{"formula": "Ba2NiScPO3", "sg": "P4/nmm", "xc": "DFT-PBEsol", "crystallographic density Dx [g cm⁻³]": 5.67, "ΔE vs. competing phases [meV/atom]": -8, "DOS at the Fermi level [per eV per atom]": 0.20}